First-principles data

According to PBEsol, a neutral interstitial carbon atom in L12 Ag₃In (32-atom supercell) has a maximum host-atom displacement Δr_max of 0.164 angstrom. At the PBEsol level, a neutral interstitial oxygen atom in hexagonal-diamond Ge in P6₃/mmc (36-atom supercell) shows a maximum host-atom displacement Δr_max of 0.442 angstrom. According to PBE, a neutral native niobium interstitial in niobium phosphide (NbP) in I4₁md (36-atom supercell) has a maximum host-atom displacement Δr_max of 2.108 angstrom. At the LDA level, a neutral interstitial lithium atom in NiSi₃P₄ in I4̄2m (32-atom supercell) shows a maximum host-atom displacement Δr_max of 0.108 angstrom. According to PBEsol, a neutral interstitial hydrogen atom in calcium fluoride (CaF₂) in I4/mmm (biaxial ε_∥ = +1.5% on (001), 24 atoms/cell) has a maximum host-atom displacement Δr_max of 0.024 angstrom. At the PBEsol level, a neutral interstitial carbon atom in hcp Pd (36-atom supercell) shows a maximum host-atom displacement Δr_max of 0.058 angstrom. According to PBE, a neutral native cadmium interstitial in cadmium aluminum niobium sulfide (Cd₂AlNbS₆) in R3 (30-atom supercell) has a maximum host-atom displacement Δr_max of 1.349 angstrom. At the PBE level, a neutral O interstitial in rock-salt LaAs in Fm-3m (32-atom cell) shows a maximum host-atom displacement Δr_max of 0.326 angstrom. According to PBEsol, a neutral vacancy on the oxygen sublattice (next to 1 W) in ordered W₀.₅Mo₀.₅O₃ in P4cc (32-atom supercell) (remark: doubtful: the cell's symmetry or starting geometry may have kept it from a lower structure) has a maximum host-atom displacement Δr_max of 0.542 angstrom. At the PBE level, a neutral interstitial nitrogen atom in ordered Hf₀.₅Ti₀.₅C in R3̄m (28-atom supercell) shows a maximum host-atom displacement Δr_max of 0.305 angstrom. According to PBE, a neutral interstitial lithium atom in zincblende GeC (54-atom supercell) has a maximum host-atom displacement Δr_max of 0.080 angstrom. According to rev-vdW-DF2, a neutral native selenium interstitial in 2H-MoSe₂ (24-atom supercell) has a maximum host-atom displacement Δr_max of 0.321 angstrom. According to PBE, a neutral native tin interstitial in ordered Sn₀.₂₅Ge₀.₇₅ in P6₃mc (32-atom supercell) has a maximum host-atom displacement Δr_max of 2.577 angstrom. According to LDA, a neutral interstitial hydrogen atom in aluminum oxide (Al₂O₃) in R3̄ (40-atom supercell) has a maximum host-atom displacement Δr_max of 0.347 angstrom. At the PBEsol level, a neutral interstitial boron atom in C15b Laves phase CaMgNi₄ (24-atom supercell) shows a maximum host-atom displacement Δr_max of 0.449 angstrom. According to PBEsol, a neutral vacancy on the nitrogen sublattice in ordered MgSn₀.₅Si₀.₅N₂ in I4̄ (32-atom supercell) has a maximum host-atom displacement Δr_max of 0.196 angstrom. At the r²SCAN level, a neutral interstitial copper atom in rhombohedral LaOF in R3̄m (24-atom supercell) shows a maximum host-atom displacement Δr_max of 0.084 angstrom. According to PBE+D3(BJ), a neutral interstitial lithium atom in gallium selenide (GaSe) in P6̄m2 (biaxial ε_∥ = -0.75% on (0001), 32 atoms/cell) has a maximum host-atom displacement Δr_max of 0.162 angstrom. According to PBE, a neutral O interstitial in cotunnite-type CaH2 in Pnma (48-atom cell) has a maximum host-atom displacement Δr_max of 0.932 angstrom. According to PBE+D3(BJ), a neutral O interstitial in SeS in P2 (24-atom cell) has a maximum host-atom displacement Δr_max of 0.446 angstrom. According to r²SCAN, a neutral interstitial hydrogen atom in A15 Mo₃Si (32-atom supercell) has a maximum host-atom displacement Δr_max of 0.116 angstrom. At the PBEsol level, a neutral H interstitial in HfRu in Cmmm (under -2% of biaxial strain in the (110) plane, 32-atom cell) shows a maximum host-atom displacement Δr_max of 0.116 angstrom. At the PBE level, a neutral interstitial hydrogen atom in aluminum nitride (AlN) (48-atom supercell) shows a maximum host-atom displacement Δr_max of 0.528 angstrom. According to PBE, a neutral Te interstitial in zinc-blende CdTe in F-43m (32-atom cell) has a maximum host-atom displacement Δr_max of 1.448 angstrom. At the PBE level, a neutral Li interstitial in InGa2AlO6 in R3 (40-atom cell) shows a maximum host-atom displacement Δr_max of 0.303 angstrom. According to PBEsol, a neutral F interstitial in HgTe in P3221 (under +2.25% of biaxial strain in the (0001) plane, 24-atom cell) has a maximum host-atom displacement Δr_max of 0.396 angstrom. According to PBEsol, a neutral interstitial hydrogen atom in ordered In₀.₅Ga₁.₅BP₃ in P3m1 (36-atom supercell) has a maximum host-atom displacement Δr_max of 0.669 angstrom. At the PBE level, a neutral native niobium interstitial in ilmenite LiNbO₃ (40-atom supercell) shows a maximum host-atom displacement Δr_max of 0.533 angstrom. At the PBE+D3(BJ) level, a neutral Te interstitial in Ga4TeSeS2 in P3m1 (32-atom cell) shows a maximum host-atom displacement Δr_max of 1.496 angstrom. At the PBE level, a neutral vacancy on the oxygen sublattice (site 6 of 6) in ordered Hf₀.₇₅Zr₀.₂₅O₂ in Pmm2 (24-atom supercell) shows a maximum host-atom displacement Δr_max of 0.099 angstrom. According to PBEsol, a neutral native indium interstitial in ScInSi₂O₇ in C2 (33-atom supercell) has a maximum host-atom displacement Δr_max of 0.722 angstrom. At the LDA level, a neutral Li interstitial in Na3OCl in Pm-3m (35-atom cell) shows a maximum host-atom displacement Δr_max of 0.570 angstrom.